Computed values

Q: What does DFT (LDA) give for monoclinic Li2HgSiS3Se (No. 8)?
A: The mean atomic volume is 20.1 Å^3/atom.

Q: What does mBEEF give for CrB-type scandium monosilicide (+1% biaxial strain in the (100) plane)?
A: The mean atomic volume is 18.3 Å^3/atom.